PuAg2Cl6 [C2/m] / GGA-PBEsol / density: 4.736 g/cm³ / mean distance to the nearest neighbour: 2.554 Å / lattice constant a: 11.48 Å / lattice constant b: 7.278 Å / lattice constant c: 6.351 Å / β of the conventional cell: 117.3 °
CuAuSb [F-43m] / r²SCAN / density: 10.35 g/cm³ / mean distance to the nearest neighbour: 2.711 Å / lattice constant a: 6.260 Å / mean distance from the Cu site to its 4 nearest neighbours: 2.711 Å
Bi5InSr2 [I4/mmm], initial structure: Fmmm / r²SCAN / density: 8.699 g/cm³ / mean distance to the nearest neighbour: 3.552 Å / lattice constant a: 7.142 Å / lattice constant c: 9.990 Å / shortest distance from Bi to another atom: 3.552 Å
NbHfS3Te [P3m1] / r²SCAN+rVV10 / density: 6.059 g/cm³ / mean distance to the nearest neighbour: 2.564 Å / lattice constant a: 3.571 Å / lattice constant c: 12.29 Å / mean distance from the Nb site to its 6 nearest neighbours: 2.517 Å
Nb11Hf [Immm] / r²SCAN / density: 9.084 g/cm³ / mean distance to the nearest neighbour: 2.819 Å / lattice constant a: 4.689 Å / lattice constant b: 9.402 Å / lattice constant c: 9.954 Å / mean distance from the Hf site to its 8 nearest neighbours: 2.927 Å
Pt3ZrGe2Si2 [Pm] / r²SCAN / density: 10.82 g/cm³ / mean distance to the nearest neighbour: 2.437 Å / lattice constant a: 4.812 Å / lattice constant b: 3.853 Å / lattice constant c: 7.277 Å / β of the conventional cell: 93.20 °
CrIBr2 [C2], collinear AFM, moments changing sign from one (100) plane to the next / r²SCAN+rVV10 / density: 4.730 g/cm³ / mean distance to the nearest neighbour: 2.562 Å
Ta5C3P2 [R-3m] / r²SCAN / density: 12.91 g/cm³ / mean distance to the nearest neighbour: 2.289 Å / lattice constant a: 3.233 Å / lattice constant c: 42.76 Å / mean distance from the Ta site to its first shell of neighbours: 2.231 Å
Ti3Sn [Pm-3m], +1.6% biaxial strain in the (001) plane / r²SCAN / density: 6.036 g/cm³ / mean distance to the nearest neighbour: 2.925 Å / shortest distance from Ti to its first shell of neighbours: 2.925 Å / longest distance from Ti to its first shell of neighbours: 2.985 Å / strain normal to the (001) plane: -2.491 % [experiment: unstrained Ti3Sn (P63/mmc): density = 6 g/cm³]
Ba4Si3O10 [I4/mmm] / r²SCAN / density: 6.384 g/cm³ / mean distance to the nearest neighbour: 2.047 Å / lattice constant a: 3.830 Å / lattice constant c: 28.14 Å / mean distance from the Si site to its 6 nearest neighbours: 1.887 Å
Sn2Ga4Ca3 [C2/m] / GGA-PBEsol / density: 4.893 g/cm³ / mean distance to the nearest neighbour: 2.740 Å / lattice constant a: 11.64 Å / lattice constant b: 4.416 Å / lattice constant c: 8.640 Å / β of the conventional cell: 103.4 °
Hf2Co [I4/mcm] / r²SCAN / density: 12.94 g/cm³ / mean distance to the nearest neighbour: 2.676 Å / lattice constant a: 6.222 Å / lattice constant c: 5.514 Å / mean distance from the Hf site to its 15 nearest neighbours: 3.131 Å